{"compound": "interface of ZnTe with MgS, coherently strained to (110)-oriented CdS0.965Se0.035", "method": "HSE06 with spin–orbit coupling", "conduction band offset of MgS with respect to ZnTe [eV]": -0.420, "valence band offset of ZnTe with respect to MgS [eV]": 2.48, "theoretical Eg(ZnTe) [eV]": 1.92, "theoretical Eg(MgS) [eV]": 3.98}
{"compound": "interface of Si0.375Ge0.625 with Si0.90625Ge0.09375, coherently strained to (001)-oriented Si", "method": "HSE06 with spin–orbit coupling", "conduction band offset of Si0.90625Ge0.09375 with respect to Si0.375Ge0.625 [eV]": -0.202, "valence band offset of Si0.375Ge0.625 with respect to Si0.90625Ge0.09375 [eV]": 0.556, "theoretical Eg(Si0.375Ge0.625) [eV]": 0.693, "theoretical Eg(Si0.90625Ge0.09375) [eV]": 1.05}
{"compound": "interface of In0.875Ga0.125As with Al0.625Ga0.375As0.5625Sb0.4375, coherently strained to (001)-oriented In0.375Al0.625As", "method": "HSE06 with spin–orbit coupling", "conduction band offset of Al0.625Ga0.375As0.5625Sb0.4375 with respect to In0.875Ga0.125As [eV]": 1.14, "valence band offset of In0.875Ga0.125As with respect to Al0.625Ga0.375As0.5625Sb0.4375 [eV]": 0.0108, "theoretical Eg(In0.875Ga0.125As) [eV]": 0.376, "theoretical Eg(Al0.625Ga0.375As0.5625Sb0.4375) [eV]": 1.52}
{"compound": "In0.125Ga0.875N/Al0.875Ga0.125N on GaN(0001)", "method": "HSE06 with spin–orbit coupling", "conduction band offset of Al0.875Ga0.125N with respect to In0.125Ga0.875N [eV]": 1.42, "theoretical Eg(In0.125Ga0.875N) [eV]": 2.75, "theoretical Eg(Al0.875Ga0.125N) [eV]": 4.80}
{"compound": "interface of Ge with Si0.0625Ge0.875Sn0.0625, coherently strained to (001)-oriented Si0.03Ge0.97", "method": "HSE06 with spin–orbit coupling", "conduction band offset of Si0.0625Ge0.875Sn0.0625 with respect to Ge [eV]": -0.00778, "valence band offset of Ge with respect to Si0.0625Ge0.875Sn0.0625 [eV]": -0.0641, "theoretical Eg(Ge) [eV]": 0.715, "theoretical Eg(Si0.0625Ge0.875Sn0.0625) [eV]": 0.643}
{"compound": "interface of In0.875Ga0.125As with In0.6875Al0.25Ga0.0625As, coherently strained to (001)-oriented In0.375Al0.625As", "method": "HSE06 with spin–orbit coupling", "conduction band offset of In0.6875Al0.25Ga0.0625As with respect to In0.875Ga0.125As [eV]": 0.350, "valence band offset of In0.875Ga0.125As with respect to In0.6875Al0.25Ga0.0625As [eV]": 0.201, "theoretical Eg(In0.875Ga0.125As) [eV]": 0.376, "theoretical Eg(In0.6875Al0.25Ga0.0625As) [eV]": 0.927}
{"compound": "In0.25Ga0.75As0.125Sb0.875/Al0.875Ga0.125Sb on GaSb(001)", "method": "HSE06 with spin–orbit coupling", "conduction band offset of Al0.875Ga0.125Sb with respect to In0.25Ga0.75As0.125Sb0.875 [eV]": 0.661, "valence band offset of In0.25Ga0.75As0.125Sb0.875 with respect to Al0.875Ga0.125Sb [eV]": 0.372, "theoretical Eg(In0.25Ga0.75As0.125Sb0.875) [eV]": 0.361, "theoretical Eg(Al0.875Ga0.125Sb) [eV]": 1.39}
{"compound": "interface of In0.25Ga0.75As with In0.3125Al0.4375Ga0.25P, coherently strained to (001)-oriented In0.25Ga0.75As", "method": "HSE06 with spin–orbit coupling", "conduction band offset of In0.3125Al0.4375Ga0.25P with respect to In0.25Ga0.75As [eV]": 0.400, "valence band offset of In0.25Ga0.75As with respect to In0.3125Al0.4375Ga0.25P [eV]": 0.553, "theoretical Eg(In0.25Ga0.75As) [eV]": 0.883, "theoretical Eg(In0.3125Al0.4375Ga0.25P) [eV]": 1.84}
{"compound": "interface of In0.5625Al0.0625Ga0.375As with In0.6875Al0.3125P, coherently strained to (001)-oriented InP", "method": "HSE06 with spin–orbit coupling", "conduction band offset of In0.6875Al0.3125P with respect to In0.5625Al0.0625Ga0.375As [eV]": 0.684, "valence band offset of In0.5625Al0.0625Ga0.375As with respect to In0.6875Al0.3125P [eV]": 0.459, "theoretical Eg(In0.5625Al0.0625Ga0.375As) [eV]": 0.691, "theoretical Eg(In0.6875Al0.3125P) [eV]": 1.83}
{"compound": "CdTe/Cd0.5Mg0.5Te on CdTe(001)", "method": "HSE06 with spin–orbit coupling", "conduction band offset of Cd0.5Mg0.5Te with respect to CdTe [eV]": 0.468, "valence band offset of CdTe with respect to Cd0.5Mg0.5Te [eV]": 0.315, "theoretical Eg(CdTe) [eV]": 1.27, "theoretical Eg(Cd0.5Mg0.5Te) [eV]": 2.05}
{"compound": "In0.5Ga0.5As0.5625P0.4375/In0.5Ga0.5P on GaAs(001)", "method": "HSE06 with spin–orbit coupling", "conduction band offset of In0.5Ga0.5P with respect to In0.5Ga0.5As0.5625P0.4375 [eV]": 0.288, "valence band offset of In0.5Ga0.5As0.5625P0.4375 with respect to In0.5Ga0.5P [eV]": 0.390, "theoretical Eg(In0.5Ga0.5As0.5625P0.4375) [eV]": 1.26, "theoretical Eg(In0.5Ga0.5P) [eV]": 1.94}
{"compound": "AlAs0.375Sb0.625/Hg0.3125Zn0.6875Se0.3125Te0.6875 on ZnTe(110)", "method": "HSE06 with spin–orbit coupling", "remark": "this method failed a lab check: barrier for electrons", "conduction band offset of Hg0.3125Zn0.6875Se0.3125Te0.6875 with respect to AlAs0.375Sb0.625 [eV]": -0.607}
{"compound": "interface of β-Al0.25Ga1.75O3 with β-Al1.5In0.5O3, coherently strained to (−201)-oriented β-Al0.75Ga1.25O3", "method": "a dielectric-dependent hybrid with spin–orbit coupling", "conduction band offset of β-Al1.5In0.5O3 with respect to β-Al0.25Ga1.75O3 [eV]": 0.706, "theoretical Eg(β-Al0.25Ga1.75O3) [eV]": 5.42, "theoretical Eg(β-Al1.5In0.5O3) [eV]": 6.09}
{"compound": "interface of In0.3125Ga0.6875As0.25Sb0.75 with In0.3125Al0.6875As0.125Sb0.875, coherently strained to (001)-oriented GaSb", "method": "HSE06 with spin–orbit coupling", "conduction band offset of In0.3125Al0.6875As0.125Sb0.875 with respect to In0.3125Ga0.6875As0.25Sb0.75 [eV]": 0.850, "valence band offset of In0.3125Ga0.6875As0.25Sb0.75 with respect to In0.3125Al0.6875As0.125Sb0.875 [eV]": 0.169, "theoretical Eg(In0.3125Ga0.6875As0.25Sb0.75) [eV]": 0.313, "theoretical Eg(In0.3125Al0.6875As0.125Sb0.875) [eV]": 1.33}
{"compound": "interface of Ge0.875Sn0.125 with Si0.375Ge0.625, coherently strained to (001)-oriented Si0.25Ge0.75", "method": "HSE06 with spin–orbit coupling", "conduction band offset of Si0.375Ge0.625 with respect to Ge0.875Sn0.125 [eV]": -0.0652, "valence band offset of Ge0.875Sn0.125 with respect to Si0.375Ge0.625 [eV]": 0.595, "theoretical Eg(Si0.375Ge0.625) [eV]": 0.869}
{"compound": "interface of LaGaO3 with KTa0.5Nb0.5O3, coherently strained to (001)-oriented GdScO3", "method": "a dielectric-dependent hybrid with spin–orbit coupling", "remark": "this method failed a lab check: barrier for electrons", "conduction band offset of KTa0.5Nb0.5O3 with respect to LaGaO3 [eV]": -2.21}